DFT results

r2SCAN run on Na₈ZrO₆ [R3̄, No. 148] finished: density ρ = 3.21 g/cm^3, energy relative to competing phases = 51 meV/atom, cohesive energy = 3.98 eV per atom
r2SCAN+U run on TlFe₂O₄ [Fd3̄m, No. 227] finished: density ρ = 7.13 g/cm^3, energy relative to competing phases = 134 meV/atom, D(E_F) = 0.27 per eV per atom
r2SCAN+rVV10 run on K₃CdTl₁₂ [Fm3̄, No. 202] finished: density ρ = 8.77 g/cm^3, cohesive energy = 2.05 eV per atom, D(E_F) = 0.578 per eV per atom
r2SCAN run on potassium metagallate (KGaO₂) [I4̄2d, No. 122] finished: density ρ = 3.88 g/cm^3, energy relative to competing phases = -127 meV/atom, cohesive energy = 4.39 eV per atom; vs experimental value: KGaO2 (Pbca): density 3.78 g/cm³
r2SCAN run on BaPdRuO₅ [Cmcm, No. 63] finished: density ρ = 6.43 g/cm^3, cohesive energy = 4.86 eV per atom, D(E_F) = 0.117 per eV per atom
r2SCAN run on ZrPdB [F-43m] finished: density ρ = 7.67 g/cm^3, energy relative to competing phases = 565 meV/atom, cohesive energy = 5.69 eV per atom, D(E_F) = 0.76 per eV per atom
r2SCAN run on Fe₃Al₂ [R3̄m, No. 166] finished: density ρ = 5.96 g/cm^3, cohesive energy = 4.37 eV per atom, D(E_F) = 0.73 per eV per atom
r2SCAN run on La2Zn3Al [P6/mmm] finished: density ρ = 5.89 g/cm^3, energy relative to competing phases = 35 meV/atom, cohesive energy = 3.05 eV per atom, D(E_F) = 0.75 per eV per atom
r2SCAN+rVV10 run on CsMnBr₂Cl₃ [Imma, No. 74] finished: density ρ = 3.53 g/cm^3, energy relative to competing phases = 73 meV/atom, cohesive energy = 2.98 eV per atom
LDA run on ScTa₃C₄ [Pm3̄m, No. 221] finished: density ρ = 12.16 g/cm^3, D(E_F) = 0.26 per eV per atom
r2SCAN run on RhVO4 [Cmm2] finished: density ρ = 5.99 g/cm^3, cohesive energy = 5.40 eV per atom
r2SCAN run on LiBiO₂ [C2/c, No. 15] finished: density ρ = 6.08 g/cm^3, energy relative to competing phases = 55 meV/atom, cohesive energy = 3.93 eV per atom
r2SCAN run on NaLuSe2 [R-3m] finished: density ρ = 6.02 g/cm^3, energy relative to competing phases = -148 meV/atom, cohesive energy = 4.55 eV per atom
r2SCAN+D4 run on P₄O₆S₄ [I4̄c2, No. 120] finished: density ρ = 2.15 g/cm^3, energy relative to competing phases = 27 meV/atom
r2SCAN+rVV10 run on holmium hydroxide (Ho(OH)₃) [Imm2, No. 44] finished: density ρ = 5.62 g/cm^3, energy relative to competing phases = 128 meV/atom; vs experimental value: Ho(OH)3 (P63/m): density 6.02 g/cm³
PBE run on silicon carbide (SiC) [Cmc2₁, No. 36] finished: density ρ = 3.12 g/cm^3, energy relative to competing phases = 43 meV/atom, cohesive energy = 6.37 eV per atom; vs experimental value: SiC (6H, P63mc): density 3.21 g/cm³; SiC (phase not stated): cohesive energy 6.34 eV per atom (bulk 3D crystal)
r2SCAN+rVV10 run on Pt₃Ga₃Ge₄ [Im3̄m, No. 229], NM calculation finished: density ρ = 10.63 g/cm^3, cohesive energy = 4.72 eV per atom, D(E_F) = 0.24 per eV per atom
r2SCAN+rVV10 run on strontium hydroxyfluoride (Sr(OH)F) [P4/nmm, No. 129] finished: density ρ = 4.46 g/cm^3, cohesive energy = 4.87 eV per atom
r2SCAN+rVV10 run on CsCuThTe₃ [Cmcm, No. 63] finished: density ρ = 6.25 g/cm^3, energy relative to competing phases = -42 meV/atom, cohesive energy = 4.32 eV per atom
r2SCAN run on Y2Fe2B2C [C2/m] finished: density ρ = 5.74 g/cm^3, energy relative to competing phases = 39 meV/atom, cohesive energy = 5.75 eV per atom, D(E_F) = 0.32 per eV per atom
rev-vdW-DF2 run on BaBi₂Te₂Se₂ [R3̄m, No. 166] finished: density ρ = 6.75 g/cm^3
r2SCAN+U run on Na₂ZnO₂ [Ibam, No. 72] finished: density ρ = 3.64 g/cm^3, energy relative to competing phases = 30 meV/atom
r2SCAN+rVV10 run on Hg₂PtI₆ [P1̄, No. 2] finished: density ρ = 6.75 g/cm^3, cohesive energy = 2.05 eV per atom
PBE+U run on Sr2CrRuO6 [R-3] finished: density ρ = 5.83 g/cm^3
r2SCAN run on Si₃O₄Br₂Cl₂ [P1, No. 1], NM calculation finished: density ρ = 2.10 g/cm^3, cohesive energy = 4.95 eV per atom
r2SCAN+rVV10 run on K₄Ru₃Cl₁₂ [R3̄m, No. 166] finished: density ρ = 3.20 g/cm^3, energy relative to competing phases = 11 meV/atom, cohesive energy = 3.54 eV per atom
r2SCAN run on TaMnCo₂ [Fm3̄m, No. 225] finished: density ρ = 11.16 g/cm^3, cohesive energy = 5.45 eV per atom, D(E_F) = 0.49 per eV per atom
r2SCAN+rVV10 run on arsenic(III) sulfide (As₂S₃) [R3c, No. 161] finished: density ρ = 3.17 g/cm^3, energy relative to competing phases = 23 meV/atom, cohesive energy = 3.22 eV per atom; vs experimental value: As2S3 (orpiment, P21/c): density 3.48 g/cm³ (specific gravity); As2S3 (phase not stated): cohesive energy 3.32 eV per atom (heats of formation)
PBE run on lithium hydrosulfide (LiHS) [Ama2, No. 40] finished: density ρ = 1.38 g/cm^3, energy relative to competing phases = -23 meV/atom, cohesive energy = 3.09 eV per atom; vs experimental value: LiHS (P42/mmc): density 1.38 g/cm³
PBE run on LaReC [P4₂/mmc, No. 131] finished: density ρ = 9.61 g/cm^3, cohesive energy = 6.45 eV per atom, D(E_F) = 0.99 per eV per atom
r2SCAN run on Ca₂Rh₄GeSb [Pmn2₁, No. 31] finished: density ρ = 7.67 g/cm^3, energy relative to competing phases = 108 meV/atom, cohesive energy = 4.66 eV per atom, D(E_F) = 0.50 per eV per atom
r2SCAN run on Na₂NiS₂ [Ibam, No. 72] finished: density ρ = 2.83 g/cm^3, energy relative to competing phases = 38 meV/atom, cohesive energy = 3.47 eV per atom